Simulation summary

crystal, space group, measured, functional, remark, result
half-Heusler NbRuSb, "F-43m, No. 216", -, hybrid DFT (HSE06), -, electronic dielectric constant 18.2; refraction index 4.27; birefringence δ 0.000; reflectivity below the band gap 0.385; α_el 11.9 Å³ per formula unit
YSiSe3, P21/c, -, DFT (r2SCAN), has imaginary modes, electronic dielectric constant 7.33; refraction index 2.71; birefringence δ 0.049; reflectivity below the band gap 0.212; α_el 19.9 Å³ per formula unit; largest ω_LO among the polar modes 462 cm⁻¹
ZnNi2IrO6, "R3, No. 146", -, hybrid DFT (HSE06), -, electronic dielectric constant 10.3; refraction index 3.21; birefringence δ 0.270; reflectivity below the band gap 0.275; α_el 18.4 Å³ per formula unit
VF4, "P2_1/c, No. 14", -, PBEsol+U, -, electronic dielectric constant 2.57; refraction index 1.60; birefringence δ 0.079; reflectivity below the band gap 0.054; α_el 5.84 Å³ per formula unit; largest ω_LO among the polar modes 859 cm⁻¹
cubic double perovskite Ba2ZnUO6, -, -, hybrid DFT (HSE06), -, electronic dielectric constant 4.17; refraction index 2.04; birefringence δ 0.000; reflectivity below the band gap 0.117; α_el 18.2 Å³ per formula unit
Ca4LuO(BO3)3, Cm, -, DFT (r2SCAN), -, electronic dielectric constant 3.04; ε_ionic 7.22; refraction index 1.74; birefringence δ 0.037; reflectivity below the band gap 0.073; α_el 21.2 Å³ per formula unit
RbHoS2, "R-3m, No. 166", -, r2SCAN and r2SCAN+rVV10, -, electronic dielectric constant 4.50; ε_ionic 6.40; refraction index 2.12; birefringence δ 0.212; reflectivity below the band gap 0.129; α_el 13.7 Å³ per formula unit
Ca2(CN2)F2, "P-3m1, No. 164", -, hybrid DFT (HSE06), -, electronic dielectric constant 2.56; refraction index 1.60; birefringence δ 0.193; reflectivity below the band gap 0.053; α_el 8.06 Å³ per formula unit
Co(BF4)F, C2/c, -, hybrid DFT (HSE06), -, electronic dielectric constant 1.91; refraction index 1.38; birefringence δ 0.042; reflectivity below the band gap 0.026; α_el 4.96 Å³ per formula unit
Zn3TeO6, "R3, No. 146", -, DFT (r2SCAN), -, electronic dielectric constant 4.24; ε_ionic 11.4; refraction index 2.06; birefringence δ 0.033; reflectivity below the band gap 0.120; α_el 13.3 Å³ per formula unit
BaSc2Ge3O10, "P2_1/m, No. 11", -, DFT (r2SCAN), -, electronic dielectric constant 3.53; ε_ionic 8.36; refraction index 1.88; birefringence δ 0.059; reflectivity below the band gap 0.093; α_el 23.2 Å³ per formula unit
2H-LaBr2, P63/mmc, -, hybrid DFT (HSE06), -, electronic dielectric constant 5.94; refraction index 2.44; birefringence δ 0.773; reflectivity below the band gap 0.175; α_el 14.9 Å³ per formula unit
SrGa4O7, "C2/c, No. 15", -, hybrid DFT (HSE06), -, electronic dielectric constant 2.96; refraction index 1.72; birefringence δ 0.037; reflectivity below the band gap 0.070; α_el 16.1 Å³ per formula unit
SrCaSe2, "R-3m, No. 166", -, hybrid DFT (HSE06), -, electronic dielectric constant 4.84; refraction index 2.20; birefringence δ 0.001; reflectivity below the band gap 0.141; α_el 15.0 Å³ per formula unit
MnFe(BO3)2, "P-1, No. 2", -, hybrid DFT (HSE06), -, electronic dielectric constant 4.42; refraction index 2.10; birefringence δ 0.212; reflectivity below the band gap 0.126; α_el 11.5 Å³ per formula unit
CaB2O2(OH)4, "C2/c, No. 15", "refractive index = 1.614 (vimsite, at 589 nm, middle principal value)", DFT (r2SCAN), -, electronic dielectric constant 2.62; ε_ionic 5.66; refraction index 1.62; birefringence δ 0.024; reflectivity below the band gap 0.056; α_el 8.84 Å³ per formula unit
Ca4GdO(BO3)3, "Cm, No. 8", "size of the birefringence = 0.033 (single crystal, at 1064 nm)", r2SCAN and HSE06, -, electronic dielectric constant 2.92; ε_ionic 7.43; refraction index 1.71; birefringence δ 0.034; reflectivity below the band gap 0.069; α_el 21.0 Å³ per formula unit
Li3VO4·6H2O, "R3, No. 146", -, DFT (r2SCAN), -, electronic dielectric constant 2.46; ε_ionic 3.43; refraction index 1.57; birefringence δ 0.003; reflectivity below the band gap 0.049; α_el 17.9 Å³ per formula unit
Tl2Pb(SeO4)2, R-3m, -, hybrid DFT (HSE06), -, electronic dielectric constant 3.83; refraction index 1.96; birefringence δ 0.002; reflectivity below the band gap 0.105; α_el 24.1 Å³ per formula unit
La2Ta2O7F2, "C2/m, No. 12", -, hybrid DFT (HSE06), -, electronic dielectric constant 3.81; refraction index 1.95; birefringence δ 0.098; reflectivity below the band gap 0.104; α_el 21.4 Å³ per formula unit
InTaF6, "Fm-3m, No. 225", -, DFT (r2SCAN), has imaginary modes, electronic dielectric constant 2.03; ε_ionic 7.04; refraction index 1.43; birefringence δ 0.000; reflectivity below the band gap 0.031; α_el 12.6 Å³ per formula unit
ZnMnIrO6, "P-31c, No. 163", -, r2SCAN+U and HSE06, -, electronic dielectric constant 9.11; ε_ionic 15.3; refraction index 3.02; birefringence δ 0.823; reflectivity below the band gap 0.252; α_el 16.3 Å³ per formula unit
Ba2SrV2O8, "R-3m, No. 166", -, DFT (r2SCAN), has imaginary modes, electronic dielectric constant 3.65; refraction index 1.91; birefringence δ 0.027; reflectivity below the band gap 0.098; α_el 22.4 Å³ per formula unit; largest ω_LO among the polar modes 975 cm⁻¹
Zn3WN4, "Pmn2_1, No. 31", -, hybrid DFT (HSE06), -, electronic dielectric constant 5.86; refraction index 2.42; birefringence δ 0.088; reflectivity below the band gap 0.172; α_el 14.4 Å³ per formula unit
MgAl2Se4, I-4, -, hybrid DFT (HSE06), -, electronic dielectric constant 4.97; refraction index 2.23; birefringence δ 0.031; reflectivity below the band gap 0.145; α_el 23.9 Å³ per formula unit
CaPdF5, "C2/c, No. 15", -, hybrid DFT (HSE06), -, electronic dielectric constant 2.68; refraction index 1.64; birefringence δ 0.207; reflectivity below the band gap 0.058; α_el 9.24 Å³ per formula unit
Ge2SeS3, "Cm, No. 8", -, r2SCAN and r2SCAN+rVV10, -, electronic dielectric constant 4.76; ε_ionic 1.53; refraction index 2.18; birefringence δ 0.532; reflectivity below the band gap 0.138; α_el 21.3 Å³ per formula unit
BaLaAlS4, "P2_1/m, No. 11", -, r2SCAN and r2SCAN+rVV10, has imaginary modes, electronic dielectric constant 5.08; refraction index 2.25; birefringence δ 0.076; reflectivity below the band gap 0.148; α_el 24.7 Å³ per formula unit; largest ω_LO among the polar modes 513 cm⁻¹
CsErSiS4, "P2_12_12_1, No. 19", -, r2SCAN and r2SCAN+rVV10, -, electronic dielectric constant 4.33; ε_ionic 4.67; refraction index 2.08; birefringence δ 0.206; reflectivity below the band gap 0.123; α_el 22.9 Å³ per formula unit
SrWN3, "P1, No. 1", -, DFT (r2SCAN), -, electronic dielectric constant 7.23; ε_ionic 9.21; refraction index 2.69; birefringence δ 0.571; reflectivity below the band gap 0.210; α_el 11.6 Å³ per formula unit
Na3SrB5O10, "P-1, No. 2", -, hybrid DFT (HSE06), -, electronic dielectric constant 2.37; refraction index 1.54; birefringence δ 0.046; reflectivity below the band gap 0.045; α_el 16.6 Å³ per formula unit
vacancy-ordered double perovskite Cs2PtCl6, Fm-3m, "refractive index = 1.757 (cubic I1_1, at 589 nm)", r2SCAN and r2SCAN+rVV10, -, electronic dielectric constant 3.17; ε_ionic 1.66; refraction index 1.78; birefringence δ 0.000; reflectivity below the band gap 0.079; α_el 26.1 Å³ per formula unit